{"compound": "surface reaction Al(CH3)2(ads) + MoO2I2(ads) → Al(CH3)2I(ads) + MoO2I(ads) on Mo(321)", "method": "RPBE//rev-vdW-DF2", "remark": "this method puts whole depositions too far uphill", "ΔE_rxn (species adsorbed separately) [eV]": 0.62}